crystal	symmetry	system	theory	result
Ge3Si5	P3m1	-1% biaxial strain in the (0001) plane	Tersoff (force field)	lowest zone-centre optic mode frequency (negative when imaginary) 81.89 1/cm
ordered Hf0.4Zr0.6O2	C2/m	+3% shear strain between [001] and [010]	SevenNet-0 (machine-learned potential)	total energy per atom referenced to zero strain 2.088 meV atom⁻¹; stress in shear 1.998 GPa